{"compound": "hexagonal Hf2MnGa3", "space_group": "P63/mmc, hexagonal", "method": "r²SCAN", "states at the Fermi level per eV per atom of its element (Hf 5d)": 0.80, "states at the Fermi level per eV per atom of its element (Mn 3d)": 0.60, "states at the Fermi level per eV per atom of its element (Ga 4s)": 0.019, "states at the Fermi level per eV per atom of its element (Ga 4p)": 0.10}
{"compound": "orthorhombic Y2Ir", "space_group": "Pnma, orthorhombic", "method": "r²SCAN", "states at the Fermi level per eV per atom of its element (Y 4d)": 1.11, "states at the Fermi level per eV per atom of its element (Ir 5d)": 0.24}
{"compound": "triclinic NiV11O18", "space_group": "P1, triclinic", "method": "r²SCAN+U", "states at the Fermi level per eV per atom of its element (Ni 3d)": 0.034, "states at the Fermi level per eV per atom of its element (V 3d)": 0.47, "states at the Fermi level per eV per atom of its element (O 2p)": 0.089}
{"compound": "hexagonal Ti6Si2P", "space_group": "P-62m, hexagonal", "method": "r²SCAN", "states at the Fermi level per eV per atom of its element (Ti 3d)": 0.45, "states at the Fermi level per eV per atom of its element (Si 3p)": 0.079, "states at the Fermi level per eV per atom of its element (P 3p)": 0.017}
{"compound": "hexagonal K5Np3O12", "space_group": "P-62m, hexagonal", "method": "r²SCAN+U", "states at the Fermi level per eV per atom of its element (Np 6d)": 0.006, "states at the Fermi level per eV per atom of its element (Np 5f)": 3.99, "states at the Fermi level per eV per atom of its element (O 2p)": 0.17}
{"compound": "orthorhombic Rb2CoMnS4", "space_group": "Fddd, orthorhombic", "method": "r²SCAN+rVV10", "states at the Fermi level per eV per atom of its element (Co 3d)": 0.63, "states at the Fermi level per eV per atom of its element (Mn 3d)": 0.096, "states at the Fermi level per eV per atom of its element (S 3p)": 0.080}
{"compound": "cubic Ba2PdAg", "space_group": "Fm-3m, cubic", "method": "r²SCAN", "states at the Fermi level per eV per atom of its element (Ba 5d)": 0.69, "states at the Fermi level per eV per atom of its element (Pd 4d)": 0.079, "states at the Fermi level per eV per atom of its element (Ag 4d)": 0.019}
{"compound": "monoclinic TlAgMnBr5", "space_group": "C2/c, monoclinic", "method": "r²SCAN+U+rVV10", "states at the Fermi level per eV per atom of its element (Tl 6s)": 0.025, "states at the Fermi level per eV per atom of its element (Tl 6p)": 0.007, "states at the Fermi level per eV per atom of its element (Ag 4d)": 0.32, "states at the Fermi level per eV per atom of its element (Mn 3d)": 0.23, "states at the Fermi level per eV per atom of its element (Br 4p)": 0.32}